Computed values

ωB97M-V//ωB97X-D3(BJ) run on gas-phase dissociative ionization e⁻ + Hf(iPr)Cl3 → HfCl3 + iPr⁺ + 2 e⁻ (remark: not checked against measurements) finished: thermochemical threshold at 0 K = 10.28 eV